Calculated properties

a perfect crystal of bcc Mo, pulled normal to (431) at 0 K with the lateral lattice held and no shear, in its smallest cell, which allows no slip, tension positive
functional: DFT (PBEsol)
normal component of stress at 18% extension: 41.2 GPa
normal component of stress at 21% extension: 43.3 GPa
normal component of stress at 24% extension: 44.7 GPa
normal component of stress at 27% extension: 45.5 GPa
normal component of stress at 30% extension: 45.7 GPa
normal component of stress at 30.75% extension: 45.8 GPa